First-principles data

hafnium(IV) silicate, migration of the aluminum interstitial, zircon-type, q = +1; hybrid DFT (HSE06) (remark: this method missed its lab check); activation energy for 3D migration: 1.82 eV
Zn4P6ON12 in I-43m, Al on Zn's site; r2SCAN with HSE06 band edges; charge-state transition level (+1/0) referenced to the VBM: 3.70 eV; charge-state transition level (+1/0) under the CBM: 0.93 eV; charge-state transition level (0/−1) referenced to the VBM: 3.75 eV; charge-state transition level (0/−1) under the CBM: 0.89 eV
trigonal BaNbSbO₆ in No. 163, Ti_Nb; r2SCAN with HSE06 band edges; emission FWHM at room temperature for electron capture in charge state 0: 0.79 eV
tetragonal Hf₄ZrC₄ in No. 87, (110) surface plane, terminated by half a plane of Zr over HfC; DFT (r2SCAN); work function: 2.82 eV
cubic Ba₂CaTeO₆ in No. 225, V_Te; hybrid DFT (HSE06) (remark: further charges may be stable); charge-state transition level (−2/−5) referenced to the VBM: 3.32 eV; charge-state transition level (−2/−5) under the CBM: 1.90 eV; charge-state transition level (−5/−6) referenced to the VBM: 3.43 eV; charge-state transition level (−5/−6) under the CBM: 1.79 eV
monoclinic scandium(III) oxide, Mg_Sc, 4i, frac. coords. 0.47 0 0.18, growth conditions minimizing the defect's E_form; r2SCAN with HSE06 band edges; ΔEf(q = +1) with the Fermi energy at the VBM: 1.30 eV; ΔEf(q = 0) with the Fermi energy at the VBM: 1.61 eV; ΔEf(q = -1) with the Fermi energy at the VBM: 2.42 eV
HfZrO4 in P-1, N on O's site, site 2i at 0.43 0.17 0.34; r2SCAN with HSE06 band edges (remark: further charges may be stable); emission FWHM at room temperature for electron capture in charge state 0: 0.67 eV
MoP in P-6m2, dilute Ru solute; DFT (r2SCAN) (remark: it replaces Mo); dissolution enthalpy under solute-saturated conditions: 0.67 eV; ΔV: -1.4 Å³ per solute atom
ScCrF6 in Fm-3m, (110) surface, ending in half a plane of F over ScCrF2, from the bulk band edges; hybrid DFT (HSE06); E_vac − E_CBM: 5.05 eV
CuPt-ordered InGaP2 in R3m, interstitial Ga; hybrid DFT (HSE06) (remark: further charges may be stable); charge-state transition level (+3/+2) referenced to the VBM: 0.45 eV; charge-state transition level (+3/+2) under the CBM: 1.04 eV; charge-state transition level (+2/+1) referenced to the VBM: 0.59 eV; charge-state transition level (+2/+1) under the CBM: 0.90 eV; charge-state transition level (+1/0) referenced to the VBM: 1.47 eV; charge-state transition level (+1/0) under the CBM: 0.01 eV
monoclinic SrCa₄O₅ in No. 12, V_Ca, crystallographic site 4i, (x, y, z) = (0.4, 0, 0.6); hybrid DFT (HSE06); charge-state transition level (+2/−1) referenced to the VBM: 0.52 eV; charge-state transition level (+2/−1) under the CBM: 4.64 eV; charge-state transition level (−1/−2) referenced to the VBM: 0.95 eV; charge-state transition level (−1/−2) under the CBM: 4.21 eV
trigonal YbZn₂As₂ in No. 164, (0001) surface plane, terminated by Zn over As; DFT (r2SCAN); directionally averaged tensile surface stress: 0.6 N/m